Q: What does DFT-LDA give for Cs2AgCuBrCl5 in Fmm2 (remark: doubtful: it includes the strain energy of another functional's geometry)?
A: The mixing energy relative to Cs2AgCuBr6 and Cs2AgCuCl6 in the I4/mmm structure is -0.686 meV per atom.

Task: estimate the DFT-LDA result for Cs2AgCuBr3Cl3 in Fmm2 (remark: doubtful: it includes the strain energy of another functional's geometry).
Answer: mixing energy relative to Cs2AgCuBr6 and Cs2AgCuCl6 in the I4/mmm structure 3.825 meV per atom